First-principles data

* H interstitial defect in amorphous InGaZnO4, 168-atom cell, configuration 8, Fermi energy at the conduction band edge, ½H2 reference: HISS (remark: a learned potential made the glass; not checked against measurements) formation energy of the most favorable site in the +1 charge state -0.69 eV, defect formation energy at the lowest-energy site (q = -1, only the hydride counted for q = -1) 0.53 eV, formation energy E_f at the most favorable site for OH with two neighboring trapped electrons at charge -1 0.15 eV